Computed values

Within DFT (r2SCAN), AlAgSe2O8 in #12 is found to have a lowest optical phonon at the zone centre (negative if imaginary) of 47.92 cm⁻¹, a mean electronic relative permittivity of 3.093 and a long-wavelength refractive index (mean over directions) of 1.759. Within DFT (r2SCAN), Ag5YBa2S6 in #12 (biaxial ε∥ = -0.5%, (010) plane) is found to have a lowest optical phonon at the zone centre (negative if imaginary) of 31.90 cm⁻¹, a mean electronic relative permittivity of 6.475 and a long-wavelength refractive index (mean over directions) of 2.545. TiSi2S6 in P-31m was studied in hybrid DFT (HSE06), where its lowest optical phonon at the zone centre (negative if imaginary) equals 136.6 cm⁻¹. ilmenite-type ZnSiO3 in R-3 was studied in r²SCAN+D3(BJ), where its lowest optical phonon at the zone centre (negative if imaginary) equals 151.9 cm⁻¹, its mean electronic relative permittivity equals 3.527, its long-wavelength refractive index (mean over directions) equals 1.878 and its birefringence (extraordinary less ordinary index) equals 0.023. In experiments on ZnSiO3 (amorphous), the refractive index is 1.65 (at 589 nm).